First-principles data

According to TASK on r2SCAN geometries, MgZnO₂:Ge (Pmc2₁, No. 26) with Ge substituting for 3.12% of the Zn (6.6×10²⁰ cm⁻³) (ordered alloy host, neutral periodic dopants, undoped r2SCAN lattice kept, Wyckoff site symmetry m, no SOC) (remark: not checked against measurements; another form is close in energy, and other methods may prefer it) has a calculated mean energy of the second-lowest impurity band in the gap (above the valence band edge) of 1.77 eV, a calculated bottom of the second-lowest impurity band in the gap (above the valence band edge) of 1.72 eV, a calculated top of the second-lowest impurity band in the gap (above the valence band edge) of 1.78 eV, a filling of the second-lowest impurity band in the gap of 100 %, a share on Ge of the second-lowest impurity band in the gap of 25 % and a share on Ge's neighbors of the second-lowest impurity band in the gap of 54 %.
At the r2SCAN level, MgZnO₂:Sn (space group Pmc2₁) with Sn substituting 6.25% of Mg, [Sn_Mg] = 1.3×10²¹ cm⁻³ (chemically ordered alloy, periodic neutral impurities, r2SCAN lattice of the undoped host, spin-orbit coupling neglected) (remark: not checked against measurements) shows a calculated mean energy of the second-lowest impurity band in the gap (above the valence band edge) of 1.50 eV, a calculated bottom of the second-lowest impurity band in the gap (above the valence band edge) of 1.28 eV, a calculated top of the second-lowest impurity band in the gap (above the valence band edge) of 1.54 eV, a filling of the second-lowest impurity band in the gap of 100 %, a share on Sn of the second-lowest impurity band in the gap of 29 % and a share on Sn's neighbors of the second-lowest impurity band in the gap of 52 %.
At the TASK on r2SCAN+rVV10 geometries level, 2H-MoTe₂ (P63/mmc) doped on the Te site to N/(N + Te) = 6.25% (1.6×10²¹ cm⁻³) (bulk layered host at its undoped r2SCAN+rVV10 lattice constants, regularly spaced neutral dopants, without spin-orbit effects) (remark: not checked against measurements) shows a calculated mean energy of the second-lowest impurity band in the gap (above the valence band edge) of 1.19 eV, a calculated bottom of the second-lowest impurity band in the gap (above the valence band edge) of 0.87 eV, a calculated top of the second-lowest impurity band in the gap (above the valence band edge) of 1.36 eV, a filling of the second-lowest impurity band in the gap of 0.0 %, a share on N of the second-lowest impurity band in the gap of 0.0 % and a share on N's neighbors of the second-lowest impurity band in the gap of 77 %.